Fe2BaS3 (Cmcm) by DFT-r2SCAN → ρ 4.23 g/cm³, E_coh per atom 4.61 eV atom⁻¹
FeLi2SiO4 (I2_12_12_1) by r2SCAN+U → ρ 3.09 g/cm³, decomposition energy ΔEd (compound minus competing phases) 24 meV/atom
Ni2MnVSb2 (I-42d) by r2SCAN+rVV10 → ρ 7.71 g/cm³, decomposition energy ΔEd (compound minus competing phases) 8 meV/atom, E_coh per atom 4.29 eV atom⁻¹, DOS at EF 0.63 per eV per atom
MoMgN2 (P6_3/mmc) by DFT-r2SCAN → ρ 6.38 g/cm³, decomposition energy ΔEd (compound minus competing phases) -217 meV/atom, E_coh per atom 5.30 eV atom⁻¹
InAgSe2 (R-3m) by DFT-PBE → ρ 6.86 g/cm³, decomposition energy ΔEd (compound minus competing phases) 101 meV/atom, E_coh per atom 2.84 eV atom⁻¹, DOS at EF 0.35 per eV per atom; vs measured: InAgSe2 (I-42d): cohesive energy 3.122 eV per atom (mass spectrometry); InAgSe2 (chalcopyrite, I-42d): density 5.81 g/cm³ (X-ray)
AuBaF (P4/nmm) by DFT-PBE → ρ 7.75 g/cm³, decomposition energy ΔEd (compound minus competing phases) 115 meV/atom, E_coh per atom 4.24 eV atom⁻¹
AlInLi2F6 (P6_3) by DFT-r2SCAN → ρ 3.06 g/cm³, E_coh per atom 4.60 eV atom⁻¹
As2O3 (R3m) by rev-vdW-DF2 → ρ 3.62 g/cm³; vs measured: As2O3 (arsenolite, Fd-3m): density 3.86 g/cm³ (298 K)
K2Te3 (Cmc2_1) by r2SCAN+rVV10 → ρ 4.15 g/cm³, decomposition energy ΔEd (compound minus competing phases) 12 meV/atom, E_coh per atom 2.72 eV atom⁻¹
CaFeO5As (C2/c) by DFT-r2SCAN → ρ 4.30 g/cm³, decomposition energy ΔEd (compound minus competing phases) 10 meV/atom, E_coh per atom 5.05 eV atom⁻¹
V3Li2O7 (P1) by DFT-r2SCAN → ρ 3.76 g/cm³, decomposition energy ΔEd (compound minus competing phases) 78 meV/atom, E_coh per atom 5.62 eV atom⁻¹
Ag3Cs3F13 (P-1) by r2SCAN+rVV10 → ρ 4.71 g/cm³, decomposition energy ΔEd (compound minus competing phases) 22 meV/atom, E_coh per atom 3.08 eV atom⁻¹
Fe2NaF6 (P4_2nm) by r2SCAN+U → ρ 3.69 g/cm³, decomposition energy ΔEd (compound minus competing phases) 1 meV/atom
ReSeBr3 (C2/m) by r2SCAN+rVV10 → ρ 6.58 g/cm³, decomposition energy ΔEd (compound minus competing phases) 37 meV/atom, E_coh per atom 3.41 eV atom⁻¹
TaTl3S4 (P6_3) by DFT-PBE → ρ 4.91 g/cm³, decomposition energy ΔEd (compound minus competing phases) 4 meV/atom, E_coh per atom 4.01 eV atom⁻¹
BeBrF (C222_1) by r2SCAN+rVV10 → ρ 3.46 g/cm³, decomposition energy ΔEd (compound minus competing phases) 34 meV/atom, E_coh per atom 4.38 eV atom⁻¹
Zn3PtTm2 (R-3m) by DFT-r2SCAN → ρ 11.27 g/cm³, decomposition energy ΔEd (compound minus competing phases) 102 meV/atom, DOS at EF 0.49 per eV per atom
rock-salt HoSe (Fm-3m) by DFT-PBE → ρ 8.63 g/cm³, decomposition energy ΔEd (compound minus competing phases) -114 meV/atom, DOS at EF 0.50 per eV per atom
AlVFe2 (I4/mmm), no spin by DFT-r2SCAN → ρ 6.94 g/cm³, E_coh per atom 4.60 eV atom⁻¹, DOS at EF 0.04 per eV per atom
BiK3O4 (I-42m) by DFT-PBE → ρ 3.38 g/cm³, E_coh per atom 3.48 eV atom⁻¹
Co2Sr2O5 (Pbam) by r2SCAN+U → ρ 5.39 g/cm³, decomposition energy ΔEd (compound minus competing phases) 52 meV/atom
IrFeMnO6 (P4_2nm) by DFT-r2SCAN → ρ 7.35 g/cm³, E_coh per atom 5.01 eV atom⁻¹, DOS at EF 0.15 per eV per atom
KSbSe2 (P-1) by r2SCAN+rVV10 → ρ 4.38 g/cm³, decomposition energy ΔEd (compound minus competing phases) -19 meV/atom, E_coh per atom 3.09 eV atom⁻¹
Co2Cs5O6Br2 (Pm) by r2SCAN+U+rVV10 → ρ 4.22 g/cm³
MnKTe2 (I-4m2) by r2SCANh → ρ 4.23 g/cm³
K2ZrSiO5 (Pnma) by DFT-r2SCAN → ρ 3.67 g/cm³, decomposition energy ΔEd (compound minus competing phases) -46 meV/atom, E_coh per atom 5.91 eV atom⁻¹
OsK2O4 (I4/mmm) by DFT-PBE → ρ 5.33 g/cm³, decomposition energy ΔEd (compound minus competing phases) 45 meV/atom, E_coh per atom 4.59 eV atom⁻¹, DOS at EF 0.34 per eV per atom
RbXeF5 (Cmcm) by DFT-r2SCAN → ρ 3.79 g/cm³, decomposition energy ΔEd (compound minus competing phases) -57 meV/atom, E_coh per atom 2.10 eV atom⁻¹
Mo3PbSe3 (P6_3/m) by DFT-r2SCAN → ρ 8.13 g/cm³, decomposition energy ΔEd (compound minus competing phases) 93 meV/atom, E_coh per atom 4.32 eV atom⁻¹
ErNi2Ge2 (I4/mmm) by DFT-PBE → ρ 8.89 g/cm³, decomposition energy ΔEd (compound minus competing phases) -37 meV/atom, DOS at EF 0.65 per eV per atom
MnO(OH)·2H2O (P2_1) by r2SCAN+rVV10 → ρ 2.84 g/cm³, decomposition energy ΔEd (compound minus competing phases) 31 meV/atom, E_coh per atom 3.96 eV atom⁻¹
B1 RbBr by r2SCAN+rVV10 → ρ 3.42 g/cm³, E_coh per atom 3.14 eV atom⁻¹; vs measured: density 3.35 g/cm³ (face-centred cubic), cohesive energy 3.12 eV per atom (NaCl structure)